Computed values

Calculations on Sr4As2ClBr (space group P2/m, no. 10) (+2% equibiaxial strain in (100)) with r2SCAN yield an energy relative to the unstrained cell of 5.313 meV/atom and a mean in-plane stress, positive in tension of 1.288 GPa. Calculations on Mn2CoSn (space group F-43m, no. 216) (+1% equibiaxial strain in (111)) with MACE-MPA-0 (machine-learned potential) yield an energy relative to the unstrained cell of 2.436 meV/atom and a mean in-plane stress, positive in tension of 2.776 GPa. Calculations on FrBe2BO3F2 (space group R32) (+1% biaxial strain in the (0001) plane) with BEEF-vdW yield an energy relative to the unstrained cell of 1.658 meV/atom and a mean in-plane stress, positive in tension of 1.965 GPa. With r2SCAN, we obtain for CaScCu2Pb2 (space group P-3m1) (+1.5% biaxial strain in the (0001) plane, other dimensions held) (remark: doubtful) an energy relative to the unstrained cell of 5.701 meV/atom.